DFT results

Au2Nb in P6/mmm; MACE-MPA-0 (machine-learned potential); elastic constant C44 39.87 GPa; Poisson's ratio (Hill average) 0.355; longitudinal speed of sound in a polycrystal 4.242 km/s; transverse speed of sound in a polycrystal 2.012 km/s; elastic Debye temperature 259.5 K
SbGa3Se6 in P21/m; r2SCAN+rVV10 (remark: doubtful: it includes the strain energy of another functional's geometry); energy of formation -0.5 eV/atom
Al3AgY4 in Pmm2; PET-OMat-S (machine-learned potential); energy of formation -0.4 eV/atom
Li3ClI2 in Imm2; DD-r2SCANH; calculated smallest direct gap 6.697 eV
Mo6SnPb in Pm-3, +0.75% biaxial strain in the (001) plane; r²SCAN; volume 17 Å³/atom
Sb2Au2Sn in P3m1; MS0; density of states within about 0.2 eV of the Fermi level 0.483 states/eV per atom
scheelite-type BaWO4 in I41/a, started as C2/c; HSE06 (remark: doubtful: a label or description may not fit the structure that was computed); calculated smallest direct gap 6.263 eV; energy relative to the I41/a structure 0.000 meV/atom
Cr2VTiN4 in Pmmm, at 2 GPa; LAK; density of states within about 0.2 eV of the Fermi level 0.464 states/eV per atom; spin polarisation near the Fermi level 4.49 %; largest spin moment on one atom 2.707 μB
CaZrTeO6 in P312; HSE06; calculated smallest direct gap 4.876 eV; hole mass (harmonic mean over directions) 5.533 m_e
Ta3Ti3Ir2 in R32; LDA; calculated band gap 0.0 eV
InB3P3As in Cm; GFN1-xTB (tight binding); calculated band gap 0.0 eV
GaCaAsO in P63mc; HSE06; calculated band gap 2.4 eV
lanthanum diantimonide (LaSb2) in Cmmm; GGA-PBEsol; volume 28 Å³/atom
Pt3Zn3Rh2 in C222; LDA (remark: doubtful: it includes the strain energy of another functional's geometry); energy of formation -0.3 eV/atom
Mn2GeSe4 in I-42m, -2.4% uniaxial strain along [001], other dimensions held; PBEsol+DMFT; largest lasting moment of a d shell in the paramagnet 4.685 μB; largest instantaneous moment of a d shell 4.720 μB
Pt7Mo6 in R-3m; GGA-PBEsol; energy of formation 0.0 eV/atom